First-principles data

Q: What does r²SCAN give for TaRh2 (Pnma) (no spin)?
A: The formation energy is -0.6 eV/atom.

Task: estimate the r²SCAN result for Y4ZrN5 (I4/m).
Answer: formation energy -2.0 eV/atom

Task: estimate the r²SCAN+U result for In2Ti2O7 (Fd-3m).
Answer: formation energy -2.6 eV/atom

Q: What does r²SCAN+U give for β-CrPO4 (Cmcm)?
A: The formation energy is -2.5 eV/atom.

Q: What does HSE give for Cd2SiS4 (I-42m)?
A: The formation energy is -0.8 eV/atom.

Task: estimate the r²SCAN result for BaCd2O3 (Immm).
Answer: formation energy -1.8 eV/atom

Task: estimate the r²SCAN result for La2Ag5Al5 (Pmmm).
Answer: formation energy -0.4 eV/atom

Q: What does r²SCAN give for KOsO3 (Pm-3m)?
A: The formation energy is -1.4 eV/atom.

Q: What does HSEsol give for defect chalcopyrite CdAl2Te4 (I-4)?
A: The formation energy is -0.6 eV/atom.

Task: estimate the HSE06+D3 result for GaAsSe3 (Cmc21).
Answer: formation energy -0.4 eV/atom

Task: estimate the r²SCAN+rVV10 result for double perovskite Sr2AlNbO6.
Answer: formation energy -3.4 eV/atom

Q: What does r²SCAN give for zinc-blende AlAs (F-43m)?
A: The formation energy is -0.6 eV/atom.
When it is measured, the formation enthalpy is -116.3 kJ/mol (zincblende, 300 K).

Q: What does r²SCAN+rVV10 give for PbIn2Te4 (Cccm)?
A: The formation energy is -0.4 eV/atom.

Q: What does r²SCAN give for TaNiAl (Amm2)?
A: The formation energy is -0.5 eV/atom.

Task: estimate the r²SCAN result for YMoN2 (P-1).
Answer: formation energy -1.2 eV/atom

Q: What does r²SCAN give for InAlSeS2 (Cc)?
A: The formation energy is -1.0 eV/atom.